| formula | symmetry | system | theory | remark | result |
|---|---|---|---|---|---|
| Pt4S3Se5 | - | Sn substituting for Pt (site 3 of 4) in a sheet, 1 in 12 | DFT-PBEsol | - | computed maximum bandgap in the neighbourhood of the Fermi energy 1.465 eV; computed E$_{LUMO}$ − E$_{HOMO}$ 1.465 eV |
| WSi$_2$C$_3$ | P3m1 | neutral carbon vacancy (next to 4 Si), relative to the pure elements, supercell of 24 atoms | DFT (LDA) | doubtful: it includes the strain energy of another functional's geometry | defect formation enthalpy ΔH$_f$ 1.97 eV |